Calculated properties

Formula, Case, Theory, Remark, φ (uncoated substrate) [eV]
bare Cu(111), "ordered monolayer of the thiol C6H6S (R-SH → RS* + ½ H2, R = phenyl), 4.55 molecules per nm², 2 per cell", r²SCAN+rVV10 on rev-vdW-DF2 geometries, not checked against measurements, 4.96